DFT results

ZnAl2O4 [Pnma] | DFT-PBE | mass density: 4.489 g cm⁻³ | average nearest-neighbor distance: 1.865 Å | unit-cell parameter a: 9.449 Å | b: 5.868 Å | cell length c: 4.893 Å | average distance from the Zn site to its 4 nearest neighbors: 1.975 Å; vs lab value: ZnAl2O4 (spinel, Fd-3m): density = 4.58 g/cm³
Ba2O6SnZr [P4/mmm] | DFT-PBEsol | mass density: 6.682 g cm⁻³ | average nearest-neighbor distance: 2.243 Å | unit-cell parameter a: 4.175 Å | cell length c: 8.279 Å | average distance from the Sn site to its 6 nearest neighbors: 2.075 Å
IrPtSi2 [Pmn21] | DFT-PBE | mass density: 12.38 g cm⁻³ | average nearest-neighbor distance: 2.417 Å | unit-cell parameter a: 3.573 Å | b: 5.476 Å | cell length c: 6.083 Å | average distance from the Pt site to its 10 nearest neighbors: 2.674 Å
In5AlN6 [Cm] | DFT-r2SCAN | mass density: 6.461 g cm⁻³ | average nearest-neighbor distance: 2.068 Å | unit-cell parameter a: 15.10 Å | b: 3.452 Å | cell length c: 6.943 Å | lattice angle β of the conventional cell: 103.3 degrees
C4HfNb2Ti [R3m] | DFT-r2SCAN | mass density: 8.471 g cm⁻³ | average nearest-neighbor distance: 2.232 Å | unit-cell parameter a: 3.173 Å | cell length c: 31.03 Å | average distance from the Ti site to its 6 nearest neighbors: 2.211 Å
Au3Ni3Sn2 [P-6m2] | DFT-PBEsol | mass density: 13.22 g cm⁻³ | unit-cell parameter a: 5.853 Å | cell length c: 4.250 Å | average distance from the Ni site to its 12 nearest neighbors: 2.815 Å
CuGeSe2 [P4mm] | rVV10 | mass density: 5.252 g cm⁻³ | average nearest-neighbor distance: 2.532 Å | unit-cell parameter a: 4.821 Å | cell length c: 4.001 Å | average distance from the Cu site to its 4 nearest neighbors: 2.448 Å
PbBr4 (plumbic bromide) [P-43m] | r2SCAN+D3(BJ) | mass density: 4.842 g cm⁻³ | average nearest-neighbor distance: 2.557 Å | unit-cell parameter a: 5.653 Å | average distance from the Pb site to its 4 nearest neighbors: 2.557 Å